Mg$_2$RuIrSn$_4$ (No. 38), recoil-free γ-ray resonance absorption by iridium-193 by r2SCAN → quadrupole splitting (Ir) -1.26 mm/s, field gradient Vzz (Ir) -8.15 ×10²¹ V/m², field gradient's asymmetry (Ir) 0.19
FePd$_8$Au$_2$ (No. 12), recoil-free γ-ray resonance absorption by gold-197 by r2SCAN → quadrupole splitting (Au) -0.12 mm/s, field gradient Vzz (Au) -1.04 ×10²¹ V/m², field gradient's asymmetry (Au) 0.77
Hf$_2$Ni$_2$Ir (No. 127), recoil-free γ-ray resonance absorption by iridium-193 by r2SCAN → quadrupole splitting (Ir) 3.05 mm/s, field gradient Vzz (Ir) 19.8 ×10²¹ V/m², field gradient's asymmetry (Ir) 0.00
C14H20ClIrN2S (P-1), 193Ir Mössbauer spectrum by r²SCAN+rVV10 → quadrupole splitting (Ir) 5.77 mm/s, field gradient Vzz (Ir) 35.0 ×10²¹ V/m², field gradient's asymmetry (Ir) 0.65
Fe14RuIr (Cmmm), 193Ir Mössbauer spectrum by r2SCAN → quadrupole splitting (Ir) -0.39 mm/s, field gradient Vzz (Ir) -2.29 ×10²¹ V/m², field gradient's asymmetry (Ir) 0.77
CrIr (No. 65), recoil-free γ-ray resonance absorption by iridium-193 by r2SCAN → quadrupole splitting (Ir) 1.31 mm/s, field gradient Vzz (Ir) 8.02 ×10²¹ V/m², field gradient's asymmetry (Ir) 0.59
Mg$_3$Ni$_2$IrIn$_3$ (No. 189), recoil-free γ-ray resonance absorption by iridium-193 by r2SCAN → quadrupole splitting (Ir) 0.72 mm/s, field gradient Vzz (Ir) 4.68 ×10²¹ V/m², field gradient's asymmetry (Ir) 0.00
CsAuCl$_2$ (No. 166), recoil-free γ-ray resonance absorption by gold-197 by r²SCAN+rVV10 → quadrupole splitting (Au) -4.37 mm/s, field gradient Vzz (Au) -41.2 ×10²¹ V/m², field gradient's asymmetry (Au) 0.00